Simulation summary

K3NaSn4O6 in R3, (40-41) surface by DFT-r2SCAN (remark: perhaps lowered by a distortion) -> surface energy 0.54 J/m2
InAuPd₂(212) surface in P4/mmm by DFT-r2SCAN -> work function 4.64 eV
TaAl₆CuBa₁₆Sb₈S₄₀ in Cm by HSEsol -> theoretical band gap with spin-orbit coupling 1.69 eV, density 4.20 g/cm³, energy above competing phases 33 meV/atom
scheelite-type TaNdO₄ by DFT-r2SCAN -> formation energy -3.49 eV/atom
TaLi₇O₆ in R3 by r2SCAN+rVV10 -> formation energy -2.41 eV/atom
NbSc₄C₄(112̄) surface in C2/m by DFT-r2SCAN -> surface energy 1.30 J/m2
Ca5YWO7F5 in P1, (101) surface by r2SCAN+rVV10 -> surface energy 1.00 J/m2
TiHf₅Sc₂N₈ in P4/mmm by DFT (LDA) -> magnetic moment 0.00 μB/atom
V₇TiAl₇BO₂₈ in P1 by DFT-HSE06 -> formation energy -2.79 eV/atom
SnNb2SeS4 in P21/c by r2SCAN+rVV10 -> formation energy -1.03 eV/atom
antiperovskite Sr₃GeO in Pnma, point defect Hᵢ by r2SCAN+rVV10, against HSE06's band edges -> defect's deepest level, from the nearer band edge 0.28 eV, defect's donor level, below the conduction-band bottom 0.28 eV, defect's acceptor level, above the valence-band top 0.45 eV, formation energy of interstitial H⁺ at the valence-band top 0.61 eV
TiGe₃Si₈N₁₆ in Pm by DFT-HSE06 -> volume 11.1 Å³/atom
W₂MgCaN₄ in P3̄m1 by r2SCAN+rVV10 -> magnetic moment 0.00 μB/atom
Ba5O(PO4)3 in P63/m by DFT-HSE06 -> theoretical band gap 3.10 eV
Ta₄AgS₈ in P3m1 by DFT-r2SCAN -> density 6.69 g/cm³, energy above competing phases 98 meV/atom, cohesive energy 5.51 eV/atom, states at Fermi level 0.33 per eV per atom
Bi₃CuZr₂ in P4̄m2 by r2SCAN+rVV10 -> density 10.24 g/cm³, energy above competing phases 98 meV/atom, cohesive energy 4.22 eV/atom, states at Fermi level 0.57 per eV per atom
Ti3NbC2N2 in R-3m by DFT-PBEsol -> volume 9.9 Å³/atom
ZnBeSi2N4 in Pc by DFT-r2SCAN -> electronic permittivity by r2SCAN 4.56
Al15WO24 in R32 by DFT-r2SCAN -> largest atomic moment 0.78 μB, magnetisation 0.00 T, lead of parallel spins over the best other order -284 meV per magnetic atom
SnRhMg₂SbO₈ in C2 by DFT-HSE06 -> theoretical band gap 3.44 eV
InIr₂LaN(112) surface in Cmcm by DFT-r2SCAN -> work function 3.84 eV
LaNiSn2 in Cmcm, (131) surface by DFT-r2SCAN (remark: on (131), next to La and Ni) -> energy of CH4's fragments side by side in r2SCAN 0.57 eV
PtLu₂Ge₆ in C2/m, point defect Hᵢ by DFT-r2SCAN (remark: in a cell of 18 atoms) -> binding energy of one added H atom -0.47 eV, volume that one added H atom takes up 3.1 Å³
HgIrHf₂ in P4/nmm by DFT-r2SCAN (remark: the magnetic order is undecided) -> largest atomic moment 0.23 μB, magnetisation 0.00 T, size of the spin polarisation at Fermi level 0.00 %, lead of parallel spins over the best other order -4 meV per magnetic atom